reaction HCOOH* → HCOO* + H* on Ru(0001) precovered with 0.6 p-cymene per nm², 1.59 nm² cell, cymene: p-cymene | optB88-vdW//rev-vdW-DF2 (remark: the same calculation in rev-vdW-DF2 missed its lab check on clean surfaces' barriers; the clean surface's cell may differ in width) | ΔΔE_TS (covered − clean, each vs. gas phase): -0.04 eV
pristine Au(111), ordered monolayer of the carboxylic acid C3H6O2 (R-COOH → RCOO* + ½ H2, R = ethyl) | r²SCAN+rVV10 on rev-vdW-DF2 geometries (remark: not checked against measurements; without the herringbone reconstruction; a small difference, which magnifies errors) | ΔE per added molecule (3.92 → 4.58 molecules/nm², ΔE < 0 favorable): -0.3 eV | ΔE per added molecule (4.58 → 5.49 molecules/nm², ΔE < 0 favorable): -0.1 eV
gaseous ZnF(OH), name: fluoro(hydroxo)zinc | binary-encounter-Bethe (BEB) theory on G0W0 levels//ωB97X-D3(BJ) (remark: not checked against measurements) | electron-impact TICS at 100 eV: 6.11 Å² | electron-impact TICS at 200 eV: 5.74 Å² | electron-impact TICS at 500 eV: 4.00 Å² | electron-impact TICS at 1000 eV: 2.64 Å²
amorphous InGaZnO_x (In/Ga/Zn molar ratio 2/1/3), O atom (bonded to 2 Ga and 1 Zn; 3.07 Å from the defect) at an O vacancy holding one H (charge +1; as H on metal; the missing O was bonded to 2 In and 2 Zn; nearest metals Zn at 2.0 Å, In at 2.3 Å, In at 2.3 Å, Zn at 3.0 Å and Zn at 3.1 Å) | LAK on r²SCAN geometries (remark: such values missed their lab check; a learned potential made the glass) | oxygen-17 quadrupolar coupling C_Q: 4.84 MHz